r²SCAN+rVV10 run on Li and Nb co-doped wurtzite GaN (8.33% and 8.33% of cation sites, respectively), stress-free, one quasi-random Ga40Li4Nb4N48 cell, lowest unconstrained path found for polarization reversal in 48 formula units finished: volume per cation site (at the transition state) = 23.47 Å³, c/a ratio (at the transition state) = 1.599, calculated band gap (at the transition state) = 1.2 eV
r²SCAN+rVV10 run on Ga and Gd co-doped wurtzite AlN (16.7% and 16.7% of cation sites, respectively), stress-free, one quasi-random Al32Ga8Gd8N48 cell finished: volume per cation site = 23.36 Å³, c/a ratio = 1.587, mean internal parameter u = 0.3844
r²SCAN+rVV10 run on polar Pca2₁ ZrO2 containing Sc on 6.25% of cation sites together with compensating O-site vacancies on 1.56% of O sites, (111) film at +3% biaxial strain, one quasi-random Zr30Sc2O63 cell (remark: the polar phase is strongly distorted) finished: volume per cation site = 34.94 Å³, mean polar displacement of the anions from their fluorite sites = 0.208 Å, mean in-plane stress (positive if tensile) = 7.2 GPa
r²SCAN+rVV10 run on magnesium and tantalum co-doped AlN, hexagonal BN-like polymorph with planarity enforced, 16.7% and 8.33% of cation sites respectively, clamped to the wurtzite phase's (0001) plane at +2% biaxial strain, one quasi-random Al36Mg8Ta4N48 cell finished: volume per cation site = 19.75 Å³, c/a ratio = 1.337, mean in-plane stress (positive if tensile) = -18.0 GPa
r²SCAN+rVV10 run on polar Pca2₁ Hf0.5Zr0.5O2 containing Yb on 6.25% of cation sites together with compensating O-site vacancies on 1.56% of O sites, stress-free, one quasi-random Hf15Zr15Yb2O63 cell, uniform polarization reversal with oxygen crossing the cation planes, through Pbcm (remark: 4f levels left out) finished: volume per cation site (at the transition state) = 33.01 Å³, calculated band gap (at the transition state) = 3.7 eV
r²SCAN+rVV10 run on wurtzite Al0.75Sc0.25N alloyed with Ca at 2.08% of the metal sites and O at 2.08% of the non-metal sites, stress-free, one quasi-random Al35Sc12CaN47O cell finished: volume per cation site = 22.65 Å³, c/a ratio = 1.551, mean internal parameter u = 0.3915
r²SCAN+rVV10 run on Ti-doped polar orthorhombic HfO2 (Pca2₁) with Ti on 6.25% of cation sites, stress-free, one quasi-random Hf30Ti2O64 cell, uniform polarization reversal with oxygen crossing the cation planes, through Pbcm finished: volume per cation site (at the transition state) = 32.05 Å³, calculated band gap (at the transition state) = 3.5 eV
r²SCAN+rVV10 run on polar Pca2₁ ZrO2 containing La on 6.25% of cation sites together with compensating O-site vacancies on 1.56% of O sites, stress-free, one quasi-random Zr30La2O63 cell finished: volume per cation site = 34.57 Å³, mean polar displacement of the anions from their fluorite sites = 0.276 Å